{"compound": "Cu4SSb4Se3Te4", "space_group": "#6", "method": "r2SCANh", "calculated direct gap Eg,dir [eV]": 1.007}
{"compound": "NpSn3", "space_group": "#221", "lab value": "ordered moment 0.28 μB (for Np)", "method": "HSE", "N(E) within ~0.4 eV of EF [states/eV per atom]": 0.505, "largest atomic spin magnetic moment [Bohr magnetons]": 3.910}
{"compound": "wurtzite indium(III) arsenide", "system": "+3% strain applied along the [0001] axis", "method": "GFN1-xTB (tight binding)", "energy relative to the unstrained structure [meV atom⁻¹]": 5.234, "uniaxial stress σ (positive in tension) [GPa]": 2.024}
{"compound": "Ga2ScAl3N4P2", "space_group": "Cm", "system": "+1% biaxial strain in the (001) plane", "method": "r²SCAN", "atomic volume [Å³/atom]": 15}
{"compound": "Br3Cl3K2S", "space_group": "#42", "method": "SCAN", "E_f [eV per atom]": -1.1}
{"compound": "La2P2Pt", "space_group": "#194", "method": "SevenNet-l3i5 (machine-learned potential)", "elastic tensor component C44 [GPa]": 35.14, "isotropic Poisson ratio (VRH)": 0.364, "polycrystalline P-wave velocity [km/s]": 4.140, "transverse sound velocity vt of the polycrystalline aggregate [km/s]": 1.915, "Debye temperature ΘD from the average sound velocity [K]": 222.8}
{"compound": "Br3ClCuGa", "space_group": "#1", "method": "PET-OMAD-S (machine-learned potential)", "remark": "without LO-TO splitting", "ω_max(Γ) [1/cm]": 327}
{"compound": "LiAg3C4N4S4", "space_group": "P1", "method": "sX-LDA", "calculated band gap [eV]": 3.8}
{"compound": "cuprous cyanide", "space_group": "#183", "system": "(11-20) biaxial strain, ε = +2.4%", "method": "BLYP", "remark": "doubtful: it relaxed to a cell whose proportions differ from the given one's by over 8%", "me* [m_e]": 0.49}
{"compound": "BiLa3Sb3Sc", "space_group": "#38", "system": "same cell size and shape as La3YBiSb3", "method": "HSE", "N(E) within ~0.2 eV of EF [states/eV per atom]": 0.076}
{"compound": "Mg2O8Sb2Sr", "space_group": "#148", "method": "GGA-PBEsol", "E_f [eV per atom]": -2.0}
{"compound": "MgGe2Sn2O5", "space_group": "Cm", "method": "HISS", "remark": "doubtful: the cell's symmetry or starting geometry may have kept it from a lower structure", "me* [m_e]": 0.51}
{"compound": "Ag5Cu", "space_group": "#65", "method": "EAM (force field)", "remark": "without LO-TO splitting", "ω_max(Γ) [1/cm]": 182}
{"compound": "Sc3Pb7", "space_group": "Cmmm", "method": "HSE", "N(E) within ~0.2 eV of EF [states/eV per atom]": 0.460}
{"compound": "MoO8WZr", "space_group": "#8", "system": "+1.5% uniaxial deformation along [010], cell otherwise fixed", "method": "HSE", "remark": "doubtful", "hole conductivity effective mass (directional harmonic mean) [m_e]": 1.908}
{"compound": "AsBiW", "space_group": "#139", "system": "same cell size and shape as WSbBi", "method": "SCAN+rVV10", "calculated band gap [eV]": 0.0}
{"compound": "LaAg2InO2Se2", "space_group": "P4mm", "method": "GGA-PBEsol", "lowest zone-centre optic mode frequency (negative when imaginary) [1/cm]": -49.34}
{"compound": "δ-Al3Pd2", "space_group": "#164", "system": "-1% strain applied along the [1-100] axis", "method": "MEAM (force field)", "energy relative to the unstrained structure [meV atom⁻¹]": 0.460, "uniaxial stress σ (positive in tension) [GPa]": -0.985}
{"compound": "Ga4NiRu2Y", "space_group": "#166", "method": "SevenNet-l3i5 (machine-learned potential)", "elastic tensor component C44 [GPa]": 40.82, "isotropic Poisson ratio (VRH)": 0.360, "polycrystalline P-wave velocity [km/s]": 4.508, "transverse sound velocity vt of the polycrystalline aggregate [km/s]": 2.106, "Debye temperature ΘD from the average sound velocity [K]": 280.3}
{"compound": "BCo6Sn2", "space_group": "#189", "method": "GGA-PBEsol", "net spin moment [Bohr magnetons per atom]": 0.7}
{"compound": "SSe5Sn7Te", "space_group": "#160", "method": "r²SCAN", "remark": "doubtful: the gap is so narrow that the bands may be inverted", "me* [m_e]": 0.13}
{"compound": "BCLaNi", "space_group": "#76", "method": "GGA-PBE", "E_f [eV per atom]": -0.4}
{"compound": "TiRu3CN3", "space_group": "P3m1", "method": "vdW-DF3-opt1", "N(E) within ~0.2 eV of EF [states/eV per atom]": 0.808}
{"compound": "CdPb3S2Se2", "space_group": "#160", "system": "under biaxial strain of -2.25% in the (11-20) plane, other dimensions fixed", "method": "GGA-PBEsol", "calculated band gap [eV]": 0.3}